1. SiH3SiH2SiH2 adspecies on the Si termination of CoSi2(111): rev-vdW-DF2 (remark: a pose with a barely broken bond is lower; some starts fell apart, so it may be short-lived) d(Si_ads–Co_surf), shortest 2.38 Å, shortest bond from adsorbate Si to surface Si 2.84 Å, longest silicon-hydrogen bond length in the adsorbate 1.51 Å, r_max(Si–Si), adsorbate-internal bonds 2.38 Å
2. trisilylamine adsorbed on bare Co(0001), associative (non-dissociative) adsorption at 1.19 nm⁻²: vdW-DF2 (remark: at best metastable, as a reacted form is lower in r2SCAN+rVV10) length of the shortest adsorbate-to-surface Si-Co bond 2.38 Å